Computed values

With r2SCAN+rVV10, we obtain for Ir_6 on NH-terminated TiN(111), NH filling every site of the next N layer (remark: an idealized termination; this method missed its lab check; reactions weren't searched for, so a lower one may exist) an energy of the surface-bond-breaking configuration relative to the lowest-energy intact configuration of -2.74 eV.